Calculated properties

formula	system	method	remark	lower limit of log10 of the uptake rate on Ru(0001) over that on SiOCH (150 °C)	lower limit of log10 of the uptake rate on Ru(0001) over that on SiOCH (250 °C)	lower limit of log10 of the uptake rate on Ru(0001) over that on SiOCH (350 °C)	upper limit of log10 of the uptake rate on Ru(0001) over that on SiOCH (150 °C)	upper limit of log10 of the uptake rate on Ru(0001) over that on SiOCH (250 °C)	upper limit of log10 of the uptake rate on Ru(0001) over that on SiOCH (350 °C)
bare Ru(0001) vs. methylated a-SiO2 as a SiOCH model (2.8 nm⁻² Si-CH3, 1.4 nm⁻² OH)	initial uptake of tricarbonyl(1,3-cyclohexadiene)ruthenium after the inhibitor bis(dimethylamino)dimethylsilane (100 Pa; a layer with a one-molecule gap in each cell wherever it stays, which leaves SiOCH with none), precursor at 10 Pa	transition-state theory on rev-vdW-DF2//r2SCAN+rVV10 (no better than guessing on published processes)	this method missed its lab check on sticking probabilities; first steps on ideal surfaces, not a film's selectivity; one patch of a glass that a learned potential made; the limits are for a further step that takes 1 s or no time; the slab may have a lower form; this approach missed its lab check on selectivity; uptake on Ru(0001) may be too high	15.1	13.5	12.4	17.6	15.3	13.7